NaCdAsO4 in Pnma by DFT (r2SCAN) -> electron effective mass along the a axis 0.36 m0, electron effective mass along [010] 0.37 m0, electron effective mass along the c axis 0.39 m0
tetragonal SrGa2O4 (strontium gallate) in I-42d by DFT (r2SCAN) -> effective mass of electrons in the (001) plane 0.37 m0, electron effective mass along the c axis 0.34 m0
CsAcPdO3 in C2/m by DFT (r2SCAN) -> electron effective mass along [010] 0.17 m0, electron m* at 6° relative to the a axis 1.8 m0, effective mass of electrons at an angle of 6° to the normal of the ab plane 19 m0
monoclinic YFeO3 (YFO) in C2/m by r²SCAN+U -> electron effective mass along the a axis 6.3 m0, electron effective mass along [010] 31 m0